CuGaHf2 (space group Fm-3m, No. 225), (1 1 0)-oriented surface, film thickness 9.2 Å / mBEEF / density of states N(E) averaged over approximately EF ± 0.2 eV 0.832 states/eV per atom